Formula & Space group & Method & Remark & Formation energy [eV/atom] \\
\hline
AlBaSrZn & R3m & HSE06 & doubtful: it includes the strain energy of another functional's geometry & -0.18 \\